Computed values

Within MACE-MPA-0 (machine-learned potential), NiTiGeSi (Pm, No. 6) is found to have a minimum optical phonon frequency ω_min at the Γ point (imaginary modes negative) of 71.67 1/cm. AlSc2N3 (P-3m1, No. 164) (uniaxially strained by +3% along [1-100]) was studied in AM05, where its minimum optical phonon frequency ω_min at the Γ point (imaginary modes negative) equals 177.9 1/cm. Within Tersoff (force field), SiGe (Pmma) (-1% biaxial strain in the (100) plane) is found to have a minimum optical phonon frequency ω_min at the Γ point (imaginary modes negative) of 180.0 1/cm. wurtzite aluminum nitride (P6_3mc, No. 186) (at a pressure of 2.5 GPa) was studied in DFT-PBEsol, where its minimum optical phonon frequency ω_min at the Γ point (imaginary modes negative) equals 234.3 1/cm, its relative permittivity εr (electronic contribution, averaged over directions) equals 4.558, its static refractive index n(0) averaged over directions equals 2.135 and its optical birefringence (extraordinary minus ordinary) equals 0.054. When AlN (P63mc) at ambient pressure is measured, the electronic permittivity is 4.6 and the refractive index is 2.15 (at 413.3 nm). Within MACE-MPA-0 (machine-learned potential), AlCuPt (Fmmm, No. 69) is found to have a minimum optical phonon frequency ω_min at the Γ point (imaginary modes negative) of 38.77 1/cm. Within DFT (LDA), Mg2SSe (R-3m) is found to have a minimum optical phonon frequency ω_min at the Γ point (imaginary modes negative) of 140.7 1/cm. Within DFT-r2SCAN, Cd3S2Te (P3m1) is found to have a minimum optical phonon frequency ω_min at the Γ point (imaginary modes negative) of 28.05 1/cm. Within MACE-MPA-0 (machine-learned potential), ZrGeSi2Se8 (I-4, No. 82) is found to have a minimum optical phonon frequency ω_min at the Γ point (imaginary modes negative) of 26.63 1/cm. willemite-II Si3N4 (I-43d) (-1.5% biaxial strain in the (111) plane) was studied in DFT-PBE, where its minimum optical phonon frequency ω_min at the Γ point (imaginary modes negative) equals 272.6 1/cm and its relative permittivity εr (electronic contribution, averaged over directions) equals 4.670. In experiments on unstrained Si3N4 (phase not stated), the electronic permittivity is 4. Within EAM (force field), Au4Ag2PtNi (P4/mmm, No. 123) is found to have a minimum optical phonon frequency ω_min at the Γ point (imaginary modes negative) of -38.37 1/cm. An ultrathin sheet of BiSbSe3 was studied in PET-OMat-S (machine-learned potential), where its minimum optical phonon frequency ω_min at the Γ point (imaginary modes negative) equals 42.48 1/cm. Within PET-OMat-S (machine-learned potential), Fe4LuP12 (Im-3, No. 204) is found to have a minimum optical phonon frequency ω_min at the Γ point (imaginary modes negative) of 42.21 1/cm. Cd5S3SeTe (Imm2, No. 44) was studied in MACE-MPA-0 (machine-learned potential), where its minimum optical phonon frequency ω_min at the Γ point (imaginary modes negative) equals 30.50 1/cm. Zn2GaInNi4 (Pmmm, No. 47) was studied in PET-OMat-S (machine-learned potential), where its minimum optical phonon frequency ω_min at the Γ point (imaginary modes negative) equals 67.86 1/cm. Within DFT-PBEsol, ScTaO4 (scandium tantalate) (P-1, No. 2) (uniaxially strained by +1% along [100]) is found to have a minimum optical phonon frequency ω_min at the Γ point (imaginary modes negative) of 122.7 1/cm, a relative permittivity εr (electronic contribution, averaged over directions) of 5.462 and a static refractive index n(0) averaged over directions of 2.337. Within MACE-MPA-0 (machine-learned potential), Ga2NP (P-4m2) is found to have a minimum optical phonon frequency ω_min at the Γ point (imaginary modes negative) of 108.4 1/cm. RuBC (P6_3mc, No. 186) was studied in PET-OMat-S (machine-learned potential), where its minimum optical phonon frequency ω_min at the Γ point (imaginary modes negative) equals -128.3 1/cm. Sb2S3 (antimony(III) sulfide) (Pnma, No. 62) (uniaxially strained by -0.75% along [010]) was studied in PBE+D3(BJ), where its minimum optical phonon frequency ω_min at the Γ point (imaginary modes negative) equals 27.21 1/cm. Within DFT-r2SCAN, Ga3AsSb2 (Imm2, No. 44) (using the In3AsSb2 cell parameters) is found to have a minimum optical phonon frequency ω_min at the Γ point (imaginary modes negative) of 79.35 1/cm. Within SevenNet-0 (machine-learned potential), CuBa2Se3 (P-6, No. 174) is found to have a minimum optical phonon frequency ω_min at the Γ point (imaginary modes negative) of 50.92 1/cm. CoPtSi4 (R-3m, No. 166) was studied in SevenNet-l3i5 (machine-learned potential), where its minimum optical phonon frequency ω_min at the Γ point (imaginary modes negative) equals 73.74 1/cm. hcp copper was studied in DFT-PBEsol, where its minimum optical phonon frequency ω_min at the Γ point (imaginary modes negative) equals 112.2 1/cm. CuNi3In2 (P-6m2) was studied in MACE-MPA-0 (machine-learned potential), where its minimum optical phonon frequency ω_min at the Γ point (imaginary modes negative) equals 47.76 1/cm. Within PET-OMat-S+D3(BJ) (machine-learned potential), Cs2TiCl6 (Fm-3m) (at 1.5 GPa) is found to have a minimum optical phonon frequency ω_min at the Γ point (imaginary modes negative) of 59.50 1/cm. Within DFT-PBE, Pb2ZrHfO6 (P4/mmm) is found to have a minimum optical phonon frequency ω_min at the Γ point (imaginary modes negative) of -114.5 1/cm. Ta8C3N5 (Pmm2, No. 25) (Pmm2-ordered, unlike-pair fraction 46%) was studied in MACE-MPA-0 (machine-learned potential), where its minimum optical phonon frequency ω_min at the Γ point (imaginary modes negative) equals -85.23 1/cm. An ultrathin sheet of InLiCl4 was studied in DFT-PBE, where its minimum optical phonon frequency ω_min at the Γ point (imaginary modes negative) equals 87.99 1/cm. Within PET-MAD-S 1.6 (machine-learned potential), BeCd4Zn3Te8 (Pm) is found to have a minimum optical phonon frequency ω_min at the Γ point (imaginary modes negative) of 23.93 1/cm. MnFeCo2Ni4 (Pmm2) was studied in MACE-MPA-0 (machine-learned potential), where its minimum optical phonon frequency ω_min at the Γ point (imaginary modes negative) equals 138.6 1/cm. Within revPBE, FePI (Pmn2_1, No. 31) (uniaxially strained by +2% along [010]) is found to have a minimum optical phonon frequency ω_min at the Γ point (imaginary modes negative) of 91.93 1/cm. VBO3 (vanadium borate) (R-3c, No. 167) (using the CrBO3 cell parameters) was studied in DFT-PBEsol, where its minimum optical phonon frequency ω_min at the Γ point (imaginary modes negative) equals 247.7 1/cm. YNbO4 (yttrium niobate) (Cmmm, No. 65) was studied in MACE-MPA-0 (machine-learned potential), where its minimum optical phonon frequency ω_min at the Γ point (imaginary modes negative) equals -211.2 1/cm.